DFT results

Compound, Space group, Case, Theory, Remark, Result
orthorhombic Al6 Re1, No. 63, uniaxial strain ∥ [100]: +2.4%, PET-OMAD-S (machine-learned potential), -, elastic strain energy 4.939 meV per atom; uniaxial stress σ (positive in tension) 4.023 GPa
orthorhombic Ba3 O9 Ti2 Zr1, No. 35, -0.8% biaxial strain parallel to (100), rigid-ion Morse (force field), doubtful, elastic strain energy 1.924 meV per atom; mean biaxial stress (tension positive) -2.885 GPa
trigonal As5 Ga6 P1, No. 156, "under biaxial strain of +2.4% in the (10-10) plane, other dimensions fixed", GGA-PBEsol, -, elastic strain energy 12.74 meV per atom; mean biaxial stress (tension positive) 3.795 GPa
21R-silicon carbide, -, +1.6% biaxial strain parallel to (10-10), PET-OMat-S (machine-learned potential), -, elastic strain energy 8.509 meV per atom; mean biaxial stress (tension positive) 7.908 GPa
trigonal C4 Ta2 Ti1 V5, No. 156, -1.5% biaxial strain parallel to (0001), MACE-MPA-0 (machine-learned potential), -, elastic strain energy 7.054 meV per atom; mean biaxial stress (tension positive) -6.441 GPa
AgSn3, Pm-3m, +4.5% shear strain between [001] and [110], SevenNet-0 (machine-learned potential), -, elastic strain energy 0.140 meV per atom; τ 0.045 GPa
zinc-blende InAs, F-43m, -1% uniaxial strain along [001], r²SCAN, -, elastic strain energy 0.435 meV per atom; uniaxial stress σ (positive in tension) -0.490 GPa
monoclinic Si4 Ti3 Zr1, No. 6, "under biaxial strain of +3% in the (100) plane, other dimensions fixed", PET-OMAD-S (machine-learned potential), -, elastic strain energy 27.63 meV per atom; mean biaxial stress (tension positive) 9.027 GPa
rhombohedral Cl12 Cs4 Hf1 Sn1, No. 166, -1.5% biaxial strain parallel to (10-10), LDA, -, elastic strain energy 1.635 meV per atom; mean biaxial stress (tension positive) -0.658 GPa
trigonal C4 Ta5 Ti3, No. 156, "-1.5% strain along [0001], no Poisson relaxation", GGA-PBEsol, -, elastic strain energy 4.319 meV per atom; uniaxial stress σ (positive in tension) -6.496 GPa
orthorhombic Ge1 O4 Si1, No. 65, +1.5% biaxial strain parallel to (001), GGA-PBE, -, elastic strain energy 4.456 meV per atom; mean biaxial stress (tension positive) 5.387 GPa
high quartz (silicon dioxide), -, "under biaxial strain of +3% in the (0001) plane, other dimensions fixed", BKS (force field), -, elastic strain energy 26.91 meV per atom; mean biaxial stress (tension positive) 9.951 GPa
monoclinic Bi1 Ge1 Sb1 Te4, No. 12, -1% biaxial strain parallel to (001), GGA-PBE, -, elastic strain energy 1.611 meV per atom; mean biaxial stress (tension positive) -0.732 GPa
rhombohedral Al1 Ga1 O3, No. 155, "under biaxial strain of +1.5% in the (0001) plane, other dimensions fixed", GGA-PBEsol, -, elastic strain energy 6.910 meV per atom; mean biaxial stress (tension positive) 8.303 GPa
hexagonal Al1 Ga1 In2 O6, No. 187, uniaxial strain ∥ [0001]: -0.8%, MACE-MPA-0+D3(BJ) (machine-learned potential), -, elastic strain energy 0.480 meV per atom; uniaxial stress σ (positive in tension) -1.686 GPa
orthorhombic Mo1 W6, No. 69, uniaxial strain ∥ [010]: +0.75%, PET-OMat-S (machine-learned potential), -, elastic strain energy 0.955 meV per atom; uniaxial stress σ (positive in tension) 2.568 GPa
orthorhombic chromium(II) orthosilicate (Cr2SiO4), No. 70, uniaxial strain ∥ [001]: +3%, SevenNet-l3i5 (machine-learned potential), -, elastic strain energy 7.731 meV per atom; uniaxial stress σ (positive in tension) 7.009 GPa
rhombohedral IGZO (InGaZnO4), No. 160, uniaxial strain ∥ [11-20]: -1%, GGA-PBEsol, -, elastic strain energy 0.590 meV per atom; uniaxial stress σ (positive in tension) -1.609 GPa
monoclinic Bi1 Sb1 Se2 Te1, No. 12, "-3% strain along [001], no Poisson relaxation", PET-OMAD-S+D3(BJ) (machine-learned potential), -, elastic strain energy 6.631 meV per atom; uniaxial stress σ (positive in tension) -2.693 GPa
FeZn13, C2/m, -0.8% biaxial strain in the (001) plane, GGA-PBEsol, doubtful, elastic strain energy 1.186 meV per atom
orthorhombic C1 Ge1 Si8, No. 44, applied [010]–[100] shear of +1.12%, PET-OMAD-S (machine-learned potential), -, elastic strain energy 0.315 meV per atom; τ 0.475 GPa
cubic Cd3 O4 Zn1, No. 215, +1% biaxial strain parallel to (001), GGA-PBEsol, -, elastic strain energy 0.397 meV per atom; mean biaxial stress (tension positive) 0.468 GPa
tetragonal Ir1 La1 O4 Rb1, No. 107, +2% biaxial strain parallel to (100), MACE-MPA-0 (machine-learned potential), -, elastic strain energy 7.772 meV per atom; mean biaxial stress (tension positive) 4.081 GPa
trigonal Co1 Mo3 Ru6, No. 156, "under biaxial strain of -2.25% in the (0001) plane, other dimensions fixed", PET-OMat-S (machine-learned potential), -, elastic strain energy 28.49 meV per atom; mean biaxial stress (tension positive) -15.38 GPa